Computed values

B4 ZnO, pair made of a Sn atom occupying a Zn lattice site and an Ag atom occupying a Zn lattice site, charge +2, spin 1/2, about C1 symmetry, nucleus: Zn with 4 O at 1.96 to 1.98 Å, 3.47 Å from the atom with the most spin
functional: PBEsol on HSE06 geometries
remark: the sign means little, as η is near 1
quadrupole coupling constant of ⁶⁷Zn: 1.46 MHz